formula  space group  system  theory  result
MgZrCoIn  F-43m  lattice parameters set to MgZrIrIn values  r²SCAN  calculated smallest direct gap 1.047 eV
zinc-blende BeS  F-43m  -2% biaxial strain in the (001) plane  HSE06  calculated smallest direct gap 6.738 eV; reciprocal of the direction-averaged inverse hole effective mass 0.440 m0; total energy per atom referenced to zero strain 6.835 meV/atom; mean biaxial stress (tension positive) -3.913 GPa